HSE predicts that orthorhombic sodium iron oxide NaFe₂O₅ in Cmcm, No. 63 has a calculated E_gap of 1.2 eV.

r²SCAN predicts that Fe2Pd3CuAl6 in P4/mmm has a maximum on-site magnetic moment of 2.02 Bohr magnetons, a μ_0M_s of 0.00 T, an absolute value of the spin polarization at EF of 0.00 % and an E(lowest non-FM order) − E(FM) of -106 meV per magnetic atom.

r²SCAN gives tetragonal Cs-Au-Sn compound Cs₄AuSn₃ in I4̄, No. 82 a magnetization M of 0.0 μB/atom.

PBEsol+DMFT at 600 K with a fixed double counting, paramagnetic gives LiMn4C3 in P4/mmm (double counting: fixed, bands: pbesol, kelvin: 600) a gap in the paramagnetic DMFT spectral function of 0.0 eV, a DFT+DMFT mass enhancement factor of 2.31, a DMFT electronic specific heat coefficient per formula unit of 53.2 mJ/(mol K²), a maximum persistent local magnetic moment along one axis in the paramagnetic state (DMFT) of 1.02 Bohr magnetons and a highest DMFT-calculated instantaneous local moment along the quantization axis of 2.17 Bohr magnetons.